Simulation summary

Within VASP (HSE06 single points, Freysoldt), a four-coordinate vacancy in polar HfO2 at a relative chemical potential Δμ(O) of −3 eV is found to have a depth of the first electron of 2.56 eV, a relaxation energy of the first electron of 1.39 eV, an optical depth of the first electron of 3.96 eV and a binding energy of 0.000 eV.